Calculated properties

Q: What does r²SCAN+rVV10 give for a surface O atom (bonded to 2 Hf; accepting an H bond from O; 0.4 Å below the surface's top heavy atom; one of 4 alike) of aminated monoclinic HfO2(001) slab with 3.8 NH2 and 3.8 OH per nm², both in bridge sites (remark: the surface is metastable, as it has a lower form)?
A: The minimum O–Hf bond length is 1.98 Å, the largest bond length d(O–Hf) is 2.02 Å and the H···A contact length of the accepted hydrogen bond (D = O) is 1.71 Å.